formula, symmetry, functional, hole effective mass (harmonic mean over directions) [m_0]
tetragonal AlGa2N4Y, P-42m, optB88-vdW, 1.231